{"compound": "YPd3Au4 intermetallic", "space_group": "Immm, #71", "method": "r2SCAN+SOC", "formation energy [eV per atom]": -0.50}
{"compound": "Ge6STe5", "space_group": "P1", "method": "DFT-PBEsol", "calculated widest gap near the Fermi level [eV]": 0.296, "calculated gap between filled and empty levels [eV]": 0.296}
{"compound": "Nb10MoWSn4 intermetallic", "space_group": "I-42m, #121", "method": "DFT-r2SCAN", "density [g/cm³]": 9.585, "mean distance to the nearest neighbour [Å]": 2.693, "lattice constant a [Å]": 7.426, "lattice constant c [Å]": 10.58, "mean distance from Mo to its 14 nearest neighbours [Å]": 3.054, "mean distance from W to its 14 nearest neighbours [Å]": 3.050}
{"compound": "AuCu3Zn4 intermetallic", "space_group": "P4/mmm, #123", "system": "In_Zn, 1 out of 16", "method": "DFT-r2SCAN", "substitution energy [eV]": 0.54}
{"compound": "zinc manganese telluride (ZnMn2Te4)", "space_group": "I41/amd, #141", "system": "Ga_Zn, 1 out of 4", "method": "DFT-PBEsol", "substitution energy [eV]": 0.21}
{"compound": "potassium mercury tin selenide (K2HgSnSe4)", "space_group": "I-42m, #121", "system": "(0 0 1) surface plane, 10.4 Å thick", "method": "DFT-r2SCAN", "surface energy [J/m²]": 0.65}
{"compound": "aluminum gallium phosphide (Al2Ga3P5)", "space_group": "Imm2, #44", "method": "DFT-PBEsol", "remark": "doubtful", "electron effective mass [electron masses]": 0.35}
{"compound": "dinickel silicide (Ni2Si)", "system": "(100)-oriented film, ~8 Å thick", "method": "DFT-HSE06", "calculated band gap [eV]": 0.00}